MnP-type zirconium monotelluride, (010) face, 5.6 Å film | DFT-LDA | surface energy γ 1.20 J m-2
Sc2GaN3 (Immm), (010) surface, 6.7 Å film | SevenNet-0 (machine-learned potential) | surface energy γ 1.01 J m-2
Th (Fm-3m), (110) surface, 5.3 Å film | r2SCAN+SOC (remark: doubtful: it includes the strain energy of another functional's geometry) | surface energy γ 1.37 J m-2
titanium chromium carbide TiCrC2 (R-3m), (11-20) face, 7.3 Å film | DFT-LDA (remark: doubtful: it includes the strain energy of another functional's geometry) | surface energy γ 3.46 J m-2
orthorhombic perovskite cadmium metastannate, (001) face, 11.1 Å film | GGA-PBE | surface energy γ 1.04 J m-2
lanthanum cobalt germanide LaCo2Ge (R-3m), (11-20) face, 6.1 Å film | DFT-LDA | surface energy γ 1.61 J m-2
lead tin selenide Pb2SnSe3 (P-3m1), (11-20) face, 10.7 Å film | PET-MAD-S 1.6 (machine-learned potential) | surface energy γ 0.46 J m-2
monoclinic hafnium oxide (P21/c), (001) face, 5.2 Å film | optB88-vdW | surface energy γ 1.73 J m-2
Bi2Sb2Se3Te3 (Cm), (010) face, 8.4 Å film | GGA-PBE | surface energy γ 0.24 J m-2
Pb5S4Se (C2/m), (100) face, 6.2 Å film | PET-MAD-S 1.6 (machine-learned potential) | surface energy γ 0.47 J m-2
Cd2SnO4 (Pbam), (010) surface, 10.0 Å film | DFT-LDA (remark: doubtful: it includes the strain energy of another functional's geometry) | surface energy γ 1.09 J m-2
TiSi (Cmmm), (010) surface, 6.2 Å film | GGA-PBEsol | surface energy γ 1.35 J m-2
W2Mo5 (R-3m), (0001) surface, 19.0 Å film | EAM (force field) | surface energy γ 2.73 J m-2
Nb2CN (P3m1), (11-20) face, 8.1 Å film | GGA-PBEsol | surface energy γ 1.70 J m-2
lead tin sulfide PbSnS2 (C2/m), (100) face, 20.6 Å film | GGA-PBE | surface energy γ 0.27 J m-2
Ga2PSb (R-3m), (11-20) face, 7.4 Å film | GGA-PBE | surface energy γ 0.48 J m-2